pristine copper (111) substrate, surface Cu atom (bonded to 9 Cu, and to Cl and Ta of the adsorbate; 0.1 Å above the adsorbate-free surface's top heavy atom; one of 3 alike) beside the adsorbed product of the step TaCl5 → TaCl4* + Cl*, adsorbed at an areal density of 1.14/nm² by r2SCAN on r2SCAN+rVV10 geometries (remark: the product may have lower forms) → Bader atomic charge q(Cu) in the electronic ground state 0.10 e, final-state Bader charge of Cu, including the core-hole charge 0.60 e, max–min spread in initial-state Cu 2p3/2 chemical shifts among like atoms 0.22 eV
AlSc in Pm-3m, #221, Cu diffusion by exchange with a vacancy, on the Sc sublattice, in a pair with one Sc vacancy by r2SCAN meta-GGA → QTAIM charge of Cu in the ground-state configuration -1.23 e, magnetic moment of the copper atom in the minimum-energy configuration 0 Bohr magnetons, defect relaxation volume in the ground state -20.3 Å³, nearest copper-aluminum separation in the lowest-energy state 2.62 Å, nearest copper-scandium separation in the lowest-energy state 3.34 Å